DFT results

Calculations on the Zn(Al) defect (8-fold site) in HfNi4Al3 in R-3m (1 out of 12) with PBEsol yield a substitution energy of 0.82 eV. Calculations on the Bi(Sn) defect (site 2 of 2) in ZrTiSn2Se8 in P3m1 (1 out of 6) with r2SCAN+D3(BJ) yield a substitution energy of 1.09 eV. With PBEsol, we obtain for the Mo(Al) defect in beta1-Cu3Al in Fm-3m (1 out of 8) a substitution energy of 2.82 eV. With SG4, we obtain for the Te(Sb) defect (site 1 of 7) in In7GaAsSb7 in Cm (1 out of 21) (remark: doubtful: it includes the strain energy of another functional's geometry) a substitution energy of -0.14 eV. With r2SCAN, we obtain for the Sc(Y) defect (site 2 of 2) in Y6As5S in C2/m (1 out of 18) a substitution energy of 0.64 eV. With PBEsol, we obtain for the Al(Sn) defect (site 2 of 3) in ordered Sn0.5Ge0.5 in P-1 (1 out of 12) a substitution energy of 0.26 eV. With PBEsol, we obtain for the B(Sn) defect in cubic barium stannate (1 out of 8) a substitution energy of 1.80 eV. With PBEsol, we obtain for Ga substituting for Si in ZrCo3Si2 in P6/mmm (1 in 12) a substitution energy of 1.20 eV.